r2SCAN+U+rVV10 gives cesium nickel trichloride (P6_3/mmc, No. 194) (at 300 K) a median speed of the phonons responsible for heat conduction along the hardest heat-flow direction of 1.4 km s⁻¹ and a median phonon lifetime (heat-carrying modes, minimum-κ direction) of 8.9 ps. r2SCAN+rVV10 gives InGaSeS2 (Cmc2_1, No. 36) (at 600 K) a median phonon group velocity (heat-carrying modes, κ_max direction) of 1.7 km s⁻¹ and a median τ_ph (heat carriers, highest-κ direction) of 11 ps. r2SCAN+rVV10 predicts that La2GeI2 (P-3m1, No. 164) (at 300 K) has a median phonon group velocity (heat-carrying modes, κ_max direction) of 1.3 km s⁻¹ and a median τ_ph (heat carriers, highest-κ direction) of 18 ps. r²SCAN gives NbAu2 (P6/mmm, No. 191) (at 300 K) (remark: These force constants put the top of the spectrum at 198 cm⁻¹, where frozen waves give 189, so the fit is doubtful) a median phonon group velocity (heat-carrying modes, κ_max direction) of 2.5 km s⁻¹ and a median τ_ph (heat carriers, highest-κ direction) of 7.1 ps.